DFT results

r²SCAN ΔSCF run on amorphous InGaZnO4 of low density (4.75 g/cm³), O atom (of a hydroxyl; neighbours Ga at 1.89 Å (which has 4 O), In at 2.17 Å (5 O); H at 0.977 Å; 0.98 Å from the defect) at interstitial H (charge +1; as a hydroxyl; nearest metals Ga at 2.5 Å, Ga at 2.7 Å, In at 2.8 Å, Ga at 3.3 Å and Ga at 3.9 Å) (remark: a learned potential made the glass; includes a lasting rearrangement of the glass; without the cell's charged background, about 0.2 eV higher per unit of positive charge) finished: O 1s core-level shift (CLS) from the mean O binding energy in the pristine film = 1.42 eV